Simulation summary

compound, method, remark, result
gas-phase ligand exchange NiCp(NO) + AlCl3 → NiCl(NO) + AlCpCl2, ωB97X-D3(BJ), spin-contaminated, entropy of the singlet transition state for step 1 of 2 relative to the separated reactants at 298 K and 1 bar -159.2 J/(mol K); ΔE_ZPE (separated reactants → transition state of singlet step 1 of 2) 0.3 kJ/mol
gas-phase ligand exchange TaCp(CO)4 + AlH3 → TaH(CO)4 + AlH2Cp, ωB97X-D3(BJ), -, entropy of the singlet transition state for step 1 of 2 relative to the separated reactants at 298 K and 1 bar -167.4 J/(mol K); ΔE_ZPE (separated reactants → transition state of singlet step 1 of 2) 8.7 kJ/mol
the gas-phase protolysis W(NH2)2Cl4 + NH3 → W(NH2)3Cl3 + HCl, ωB97X-D3(BJ), -, entropy of the singlet transition state for step 2 of 2 relative to the separated reactants at 298 K and 1 bar -141.0 J/(mol K); ΔE_ZPE (separated reactants → transition state of singlet step 2 of 2) -4.6 kJ/mol